When Zr substituting for Nb in NbCo5 [F-43m] (1 in 4) is calculated with PBEsol+SOC, the electronic DOS in a window of about ±0.4 eV centered on the Fermi energy is 1.437 states/eV per atom, the total spin magnetic moment of the cell is 24.02 Bohr magnetons, the maximum site-projected spin moment is 1.607 Bohr magnetons and the maximum absolute local orbital moment is 0.090 Bohr magnetons.

When PdCoLa₂Ge₂N₂ [P4̄m2, #115] is calculated with DFT (PBEsol), the electronic DOS in a window of about ±0.4 eV centered on the Fermi energy is 0.411 states/eV per atom and the ΔH_mix relative to LaPdGeN (P4/nmm) and LaCoGeN (P4/nmm) is 18.29 meV/atom.

We ran HISS on Gaᵢ (q = 0) in Ca-Au-Ag-Ga compound Ca₂Au₄AgGa₃ [P4̄m2, #115] (30-atom cell) and found that its electronic DOS in a window of about ±0.4 eV centered on the Fermi energy is 0.309 states/eV per atom.

We ran v2-sregTM on the Y-Co-Ga compound YCo₂Ga₂ [I4/mmm, #139] and found that its electronic DOS in a window of about ±0.4 eV centered on the Fermi energy is 0.653 states/eV per atom.